1. PdNi4, (110) slab, ~9 Å thick ({100} of the parent cubic lattice), outermost Pd replaced by Fe: HSE calculated band gap 0.00 eV
2. MgLa2P2(101) surface [P4/mbm, tetragonal], 10.6 Å thin film: HSE ionization potential 3.11 eV
3. HfV8W3 [P3m1, trigonal]: TM density of states within about 0.4 eV of the Fermi level 0.704 states/eV per atom
4. TlAt(001) surface [Fm-3m, cubic], 3.5 Å thin film: HSE ionization potential 5.50 eV
5. In7NP6 [Cm, monoclinic], Si substituting for In (site 3 of 7), 1 out of 21: HSE calculated gap between filled and empty levels 0.000 eV
6. W7Ag [Cmmm, orthorhombic]: r2SCAN-L density of states within about 0.2 eV of the Fermi level 0.484 states/eV per atom
7. FeCo2Pt(100) surface [I-4m2, tetragonal], 5.4 Å thin film: r²SCAN density of states within about 0.2 eV of the Fermi level 0.666 states/eV per atom, spin polarisation near the Fermi level -57.42 %, largest spin moment on one atom 3.318 μB
8. SnAsSe3 [R3m, rhombohedral], isolated sheet, 2-layer-thick film: r2SCAN+D3(BJ) calculated band gap 0.00 eV
9. In7GaGeP7 [P1, triclinic], two dopants in close proximity: GGA-PBEsol interaction energy of the pair (negative for attraction) -0.388 eV
10. MgBe2Se3(010) surface [Cc, monoclinic], 5.8 Å thin film: r²SCAN calculated smallest direct gap 3.006 eV
11. CaMgIn [P-62m]: r2SCAN+SOC (remark: doubtful: it includes the strain energy of another functional's geometry) formation energy -0.42 eV per atom
12. TiMo2(10-10) surface [P-3m1, trigonal], 7.6 Å thin film: HSE03 density of states within about 0.2 eV of the Fermi level 0.790 states/eV per atom
13. BaTaNO2 [Imma, orthorhombic]: r²SCAN hole mass (harmonic mean over directions) 0.334 m_e, median energy of the optical transitions 5.503 eV
14. ScFe12 [I4/mmm, tetragonal], Ru substituting for Fe (site 3 of 3), 1 out of 24: GGA-PBEsol lattice constant a 8.152 Å, lattice constant c 4.602 Å, mean distance from the doped site to its 10 nearest neighbours 2.516 Å, change in volume per atom 1.649 %
15. MoCo2Ni [Fmmm, orthorhombic]: mBEEF volume 11.2 Å³ per atom
16. LaAlGe [P6_3/mmc, hexagonal], Hf substituting for La (site 1 of 2), 1 out of 12: r²SCAN lattice constant a 4.270 Å, lattice constant c 17.63 Å, mean distance from the doped site to its 12 nearest neighbours 3.202 Å, change in volume per atom -2.138 %
17. PdGa4Al [I4/mcm, tetragonal], neutral Ga-on-Pd antisite defect, 24-site supercell: r²SCAN (remark: doubtful) density of states within about 0.4 eV of the Fermi level 0.272 states/eV per atom
18. ordered CaMgSi0.25Ge0.75 [I4mm, tetragonal]: GGA-PBEsol formation energy -0.54 eV per atom
19. Na2LiTlCl6 [R3], neutral Na vacancy (site 1 of 2), 40-atom cell: GGA-PBEsol net spin moment of the cell 1 μB
20. Y3GaSe2 [Immm], (010) surface, 8.6 Å film: HSE calculated band gap 0.00 eV
21. Rb2MnSe2 [Ibam, orthorhombic], Na substituting for Rb, 1 out of 12: r2SCAN+rVV10 (remark: not the ground state; doubtful: it includes the strain energy of another functional's geometry) substitution energy 0.64 eV
22. Ca3ZnAl3Sn2 [P-62m, hexagonal]: GGA-PBEsol density of states within about 0.2 eV of the Fermi level 0.387 states/eV per atom, shear modulus (Hill average) 36.88 GPa, Young's modulus (Hill average) 90.29 GPa, elastic constant C11 98.86 GPa, elastic constant C12 35.65 GPa, elastic constant C13 32.72 GPa
23. SnNb2O6 [C2/c], (001) surface, 11.1 Å film: HSE03 electron affinity 4.09 eV
24. Mg2HfTi3O10 [Cm]: r²SCAN formation energy -3.40 eV per atom